According to r²SCAN, the (150) surface of YGaAlSi (space group Cmcm) has a surface energy σ of 0.8 J/m².
According to GGA-PBEsol, Rh3Ge2 (space group Cmcm, no. 63) has an E_form of -0.5 eV per atom.
At the HSE level, Mg6HfS8 (space group Fm-3m, no. 225) shows an E_form of -1.6 eV per atom.
At the isotropic Eliashberg theory in r²SCAN level, LiIn4Se5 (space group I4/m, no. 87) shows a superconducting critical temperature T_c from the isotropic Eliashberg equations of 5.0 K.
According to HSEsol, Rb2Sn4TeCl8 (space group I4/m, no. 87) has a calculated band gap of 2.8 eV.
At the r²SCAN level, perovskite cadmium metatitanate (space group Pnma, no. 62) shows a bulk modulus B of 211 GPa. Experiment gives it a bulk modulus of 212 GPa (perovskite, adiabatic aggregate value).
According to GGA-PBEsol, Mo2RuAl4B2 (space group Pmmn, no. 59) has a ρ(300 K) for 8 nm × 8 nm wire of 37.3 micro-ohm cm.
At the r²SCAN, from the optical spectrum level, In3Se4 (space group R-3m, no. 166) (wavelength: 633, thickness: 10) shows a free-carrier plasma energy of 3.34 eV.
At the r²SCAN level, Be2Ge5N8 (space group P21/m, no. 11) shows an E_form of -0.4 eV per atom.
At the r²SCAN level, Ta3Re2Au5 (space group P4/mmm, no. 123) shows a D_calc of 18.49 g/cm^3, an energy relative to competing phases of 68 meV/atom, an E_coh of 5.77 eV per atom and a DOS at the Fermi level of 0.44 per eV per atom.
According to GW (G0W0 from r²SCAN), HoScS3 (space group Pnma, no. 62) (remark: 4f levels left out) has a calculated band gap of 3.2 eV.
At the r²SCAN level, KNaNbOF5 (space group Pna21, no. 33) shows a modulus of rigidity of 16 GPa and a Young's modulus of 40 GPa.